Computed values

- wurtzite cadmium sulphide: GGA-PBE energy relative to the R3m (form 1) structure -0.58 meV/atom